Simulation summary

N(CH₃)₃* → CH₃N(CH₂)CH₃* + H* on the Al-terminated Ni₂Al₃(101̄1) surface; harmonic transition-state theory on RPBE//rev-vdW-DF2; log10 of the forward rate constant in s⁻¹ (200 °C): 0.1; log10 of the forward rate constant in s⁻¹ (300 °C): 2.3; log10 of the forward rate constant in s⁻¹ (400 °C): 3.8; log10 of the backward rate constant in s⁻¹ (300 °C, per site at unit coverages): -2.8; log10 of the reaction probability per collision from the gas (300 °C): -12.7